- Ni substituting for Sc at the Σ3 (112)[1-10] symmetric tilt grain boundary in L12 Al3Sc, most stable site, one solute atom per 1.64 nm²: DFT (r2SCAN) minimum Ni-Al distance from the solute 2.46 Å, V_Vor(Ni solute) 14.3 Å3